With B2GP-PLYP-D3(BJ)//ωB97X-D3(BJ), we obtain for the gas-phase dissociation Nb(OEt)5 → Nb(OEt)4 + OEt (remark: not checked against measurements; a structure keeps a stray imaginary mode) a D_0 of 4.04 eV.